Within LDA on r²SCAN+rVV10 geometries, a polar o-phase (Pca21) HfO₂(001) capacitor with LaO-terminated LaNiO₃(001) top and bottom electrodes shorted together (8 metal-cation planes, cubic perovskite LaNiO₃ coherently strained to the film, abrupt and single-domain, polarization relative to the cubic fluorite phase) (remark: the same calculation in r2SCAN+rVV10 missed its lab check; the electrode is strained by up to 6.6%; an electrode reconstructed; includes any change in the interface's bonding) is found to have a ΔΦB for electrons (P away from electrode − P toward electrode) of 0.34 eV.